compound	theory	remark	amorphous limit of thermal conductivity (Cahill–Pohl) at 300 K [W/m·K]	high-temperature amorphous limit of thermal conductivity (Cahill–Pohl) [W/m·K]	longitudinal acoustic (LA) sound velocity v_LA [km s⁻¹]	transverse acoustic velocity [km s⁻¹]
melt-quenched amorphous NbTiSiOx (Nb:Ti:Si = 47:47:6)	r²SCAN+rVV10	a learned potential made the glass	0.97	1.1	5.17	2.82